rock salt LuN (100)
functional: DFT (r2SCAN)
remark: on (100), next to Lu and N
activation barrier E_a for H2(ads) dissociation calculated with the r2SCAN functional: 0.44 eV
r2SCAN H2(g) dissociative chemisorption barrier: 0.357 eV
final-state energy for H2 dissociation onto adjacent sites (r2SCAN): 0.10 eV
r²SCAN transition state energy for dissociative chemisorption of H2: 0.36 eV

Ho3Te2Tl (103) in Immm, no. 71
functional: DFT (r2SCAN)
remark: on (103), next to Ho and Tl
activation barrier E_a for H2(ads) dissociation calculated with the r2SCAN functional: 0.61 eV
r2SCAN H2(g) dissociative chemisorption barrier: 0.339 eV
final-state energy for H2 dissociation onto adjacent sites (r2SCAN): 0.00 eV
r²SCAN transition state energy for dissociative chemisorption of H2: 0.34 eV